DFT results

| Compound | Space group | Case | Method | Remark | Result |
|---|---|---|---|---|---|
| Zr3Pd4Ge2Si2 | C2/m | Sb substituting for Si, 1 in 6 | HSE | - | DOS within ~0.4 eV of E<sub>F</sub> 0.263 states/eV per atom |
| ordered Hf<sub>0.5</sub>Ti<sub>0.5</sub>Se<sub>2</sub> (110) surface | Imma, orthorhombic | 7.7 Å thick film | r²SCAN | - | ionization potential 5.63 eV |
| CaO<sub>2</sub> (calcium dioxide) | Pna2<sub>1</sub>, orthorhombic | (100) facet, 10.5 Å thick film | GGA-PBEsol | - | ionization potential 4.16 eV |
| BaCu<sub>2</sub>Al (10-10) surface | R-3m, rhombohedral | 12.3 Å thick film | r²SCAN | doubtful | DOS within ~0.2 eV of E<sub>F</sub> 0.494 states/eV per atom |
| ZrZn<sub>3</sub> (0001) surface | P6<sub>3</sub>/mmc, hexagonal | 10.8 Å thick film | r²SCAN+SOC | - | surface formation energy 1.57 J/m² |
| CrSeI | P2<sub>1</sub>/m, monoclinic | two-dimensional structure, 2 layers thick | rVV10 | - | ionization potential 5.33 eV |
| GaSn<sub>2</sub>Bi | I-42d, tetragonal | - | HSE | - | DOS within ~0.4 eV of E<sub>F</sub> 0.076 states/eV per atom |
| ordered Zr<sub>0.75</sub>Ti<sub>0.25</sub>N (100) surface | I4/mmm, tetragonal | 6.7 Å thick film | HSE | doubtful: it includes the strain energy of another functional's geometry | surface formation energy 1.44 J/m² |
| ordered CdSe<sub>0.8</sub>Te<sub>0.2</sub> | I-4, tetragonal | neutral Se vacancy, 30-atom supercell, referenced to the pure elements | BEEF-vdW | doubtful: it includes the strain energy of another functional's geometry | E<sub>f</sub> 2.03 eV |
| Zr<sub>5</sub>CuSb<sub>3</sub> | P6<sub>3</sub>/mcm, hexagonal | Hf incorporated on the Zr sublattice (8-fold site), on 1 of 20 sublattice sites | OFR2 | doubtful: it includes the strain energy of another functional's geometry | substitution energy 0.40 eV |
| PoGa<sub>2</sub>Se<sub>4</sub> | I4/m, tetragonal | - | LAK | - | effective mass of electrons 0.30 m0 |
| Ti<sub>2</sub>CrCo (110) surface | Fm-3m, cubic | 4.2 Å thick film | GGA-PBEsol | - | DOS within ~0.2 eV of E<sub>F</sub> 1.411 states/eV per atom; spin polarisation near the Fermi level -32.32 %; maximum site-projected spin moment 2.238 μ_B |
| ZrCoGe (100) surface | Pnma, orthorhombic | 13.0 Å thick film | r²SCAN+rVV10 | - | DOS within ~0.2 eV of E<sub>F</sub> 0.676 states/eV per atom |
| La<sub>2</sub>Ir<sub>4</sub>ZnGe<sub>3</sub> | P-4m2, tetragonal | neutral interstitial H atom, 30-atom supercell, referenced to the pure elements | PET-OMAD-S (machine-learned potential) | doubtful: this method may have relaxed the cell to another structure than the given one | E<sub>f</sub> -0.13 eV |
| ScHfMo4 | F-43m | - | rev-vdW-DF2 | - | DOS within ~0.4 eV of E<sub>F</sub> 0.834 states/eV per atom |
| NbCu<sub>2</sub> (100) surface | I4/mmm, tetragonal | 5.4 Å thick film | GGA-PBEsol | - | DOS within ~0.2 eV of E<sub>F</sub> 1.367 states/eV per atom |
| Ba2Ag3Al4Sn | P-4m2 | neutral Al vacancy (site 1 of 3), 30-atom cell, from the pure elements | GGA-PBEsol | doubtful: it relaxed to a cell whose proportions differ from the given one's by over 8% | E<sub>f</sub> 1.10 eV |
| Au<sub>2</sub>Zn<sub>2</sub>In | P4/mbm, tetragonal | - | SG4 | - | DOS within ~0.2 eV of E<sub>F</sub> 0.286 states/eV per atom |
| La<sub>2</sub>Au<sub>3</sub>GaAl<sub>4</sub> | P-4m2, tetragonal | neutral Al-on-La antisite defect, 30-atom supercell, referenced to the pure elements | HSE | doubtful: it includes the strain energy of another functional's geometry | E<sub>f</sub> 3.95 eV |
| MgLa<sub>2</sub>Au<sub>3</sub>Ga<sub>4</sub> | P-4m2, tetragonal | neutral interstitial C atom, 30-atom supercell, referenced to the pure elements | r²SCAN | - | E<sub>f</sub> 1.73 eV |
| Cd6S5Se | Cm | - | GGA-PBEsol | - | theoretical width of the largest electronic gap close to E<sub>F</sub> 0.916 eV; theoretical HOMO-LUMO energy gap ΔE<sub>HL</sub> 0.916 eV |
| Sr<sub>4</sub>Zn | Pm-3m, cubic | - | r²SCAN+SOC | - | DOS within ~0.4 eV of E<sub>F</sub> 1.258 states/eV per atom |
| MgPtAgGa (110) surface | F-43m, cubic | 11.1 Å thick film | HSE | - | theoretical energy band gap 0.00 eV |
| CoPt<sub>3</sub>Cu<sub>3</sub> (11-20) surface | R3m, rhombohedral | 6.6 Å thick film | r²SCAN | - | DOS within ~0.2 eV of E<sub>F</sub> 0.833 states/eV per atom; spin polarisation near the Fermi level -8.87 %; maximum site-projected spin moment 2.118 μ_B |